| Crystal | Symmetry | System | Functional | Remark | Isotropic ⁸⁹Y hyperfine coupling a [MHz] | Axial ⁸⁹Y hyperfine coupling b (A∥ = a + 2b) [MHz] |
|---|---|---|---|---|---|---|
| cubic Y2O3 | Ia-3 | Si on Y's site next to a vacancy of O, charge 0, spin 1/2, on the Y site with 6 O at a mean 2.28 Å, about C1 symmetry, nucleus: Y with 5 O at 2.21 to 2.32 Å, 3.22 Å from the atom with the most spin | DFT-HSE06 | this charge is never the stable one; the isotropic part lacks core polarization | 4.38 | -1.72 |